DFT results

When the band of the bend of OH bonded to Si (mixed with the Si-O stretch of OH bonded to Si; motion of the slab's own bonds; the higher in wavenumber of 2 such; 4 modes per cell) on SiO2(101) (α-cristobalite, 4.9 single silanols/nm²) (1.6 nm² supercell) is calculated with DFT (PBEsol) (remark: not checked against measurements; rough, from few k-points), the infrared intensity (per cell, summed over both in-plane directions) is 400 km/mol.